{"formula": "Gd-Pd-Tl compound GdPd4Tl3", "sg": "No. 229", "xc": "PBE", "D_calc [g/cm³]": 12.26, "energy relative to competing phases [meV atom⁻¹]": 145, "E_coh [eV per atom]": 3.39, "total density of states (TDOS) at EF [per eV per atom]": 0.52}